Within r2SCAN+rVV10, GaRuCa$_2$ (space group #160) is found to have an unscreened Drude plasma energy of 3.66 eV, a minimum principal-axis bare plasma energy ħω_p,min of 2.99 eV, a lowest plasmon frequency of 7.43 eV, a plasmonic quality factor −ε$_1$/ε$_2$ at 633 nm of 0.40, a solar absorptance of an opaque sample of 42 % and a fraction of daylight transmitted by a 10-nm-thick film of 31 %. Hg$_3$K$_2$Te$_2$ (space group #12) was studied in r2SCAN+rVV10, where its ΔH$_f$ equals -0.59 eV per atom. Pt$_4$Sc$_2$GeSi (space group #38) was studied in r2SCAN, where its abs. cross section per particle volume (small sphere in water, 400–700 nm) equals 10 μm²/μm³ and its abs. cross section per particle volume (small sphere in water, 700–1350 nm) equals 4.8 μm²/μm³. sodium ferrate(IV) (Na$_4$FeO$_4$) (space group #2) was studied in r2SCAN+U, where its avg. Bader charge (Na) equals 0.86 e, its avg. Bader charge (Fe) equals 1.74 e and its avg. Bader charge (O) equals -1.30 e. Within r2SCAN, Zn$_5$Ni$_6$Ti (space group #10) is found to have an energy width ΔE of the hyperbolic window of 0.00 eV and an average interband contribution to Im(ε) in the 800–2500 nm range of 41. C$_{16}$H$_{19}$BrN$_2$O$_2$ (space group #4) was studied in r2SCAN+rVV10, where its n(C 2p) per atom summed over filled states equals 2.8, its DOS-weighted average of E − E$_{VBM}$ over occupied C 2p states equals -5.41 eV, its n(H 1s) per atom summed over filled states equals 0.7, its DOS-weighted average of E − E$_{VBM}$ over occupied H 1s states equals -5.56 eV, its n(O 2p) per atom summed over filled states equals 4.7 and its DOS-weighted average of E − E$_{VBM}$ over occupied O 2p states equals -3.43 eV. Fe2WSi (space group P4/mmm) was studied in r2SCAN, where its magnitude of the Fe spin magnetic moment with spin-orbit coupling equals 2.06 Bohr magnetons. Within r2SCAN+rVV10 shifted to the HSE06 gap, BeGdCsTe$_3$ (space group #63) is found to have a calculated absorption onset energy minus bandgap of 0.14 eV, an E$_{onset}$ (direct absorption, α = 10/μm) of 2.65 eV, a direct optical absorption coefficient α at λ = 589 nm of 0.85 per μm and an ideal solar cell efficiency for a 0.5 μm thick absorber with direct absorption only of 18.2 %. Within r2SCAN shifted to the HSE06 gap, Tb3CuSiS7 (space group P63) is found to have a n$_o$(589 nm) of 2.75 and a refractive index n$_c$ at 589 nm of 2.65. Within r2SCAN, CsOsO3N (space group Pnma) is found to have a single-crystal elastic constant C11 of 28.7 GPa, a single-crystal elastic constant C12 of 15.4 GPa, a single-crystal elastic constant C13 of 8.2 GPa, a single-crystal elastic constant C22 of 27.6 GPa, a single-crystal elastic constant C23 of 11.0 GPa and a single-crystal elastic constant C33 of 31.8 GPa. Within r2SCAN+rVV10, Zn$_2$SeO$_3$Cl$_2$ (space group #14) is found to have a Bader volume averaged over Zn sites of 10.7 Å^3, a Bader volume averaged over Se sites of 16.1 Å^3, a Bader volume averaged over Cl sites of 31.3 Å^3 and a Bader volume averaged over O sites of 13.9 Å^3. Within r2SCAN, FeMnYGe$_2$ (space group #119) is found to have a volume of 17.2 Å³ per atom. Within r2SCAN, La2Zn2Ga (space group C2/m) is found to have a shortest Zn–Zn distance of 2.55 Å, a minimum Zn–Ga interatomic distance of 2.59 Å and a minimum La–Zn interatomic distance of 3.12 Å. Within r2SCAN, Sc4MgPdAl2 (space group R-3m) is found to have a Bader volume averaged over Sc sites of 12.9 Å^3, a Bader volume averaged over Mg sites of 8.2 Å^3, a Bader volume averaged over Pd sites of 28.7 Å^3 and a Bader volume averaged over Al sites of 35.1 Å^3. Within r2SCAN, Ru$_6$WV$_5$ (space group #10) is found to have a minimum V–Ru interatomic distance of 2.53 Å and a minimum W–Ru interatomic distance of 2.65 Å. Ni$_4$Fe$_5$ (space group #139) was studied in r2SCAN, where its incompressibility equals 192 GPa.